At the r2SCAN+rVV10 level, rhombohedral Bi₃In₄Te₇ (R-3m) shows a net magnetic moment of 0.0 μB per atom.

At the r2SCAN level, triclinic Ba₂WRe₂O₁₂ (P-1) shows a formation energy of -2.4 eV per atom.

According to r2SCAN+rVV10, NaLiSn3O7 (P-1) has a net magnetic moment of 0.0 μB per atom.

At the r2SCAN level, a neutral vacancy on the N sublattice (V_N) in tetragonal FeCr₃N₄ (P4/mmm) shows a change of the net moment by a vacancy of 1 μB.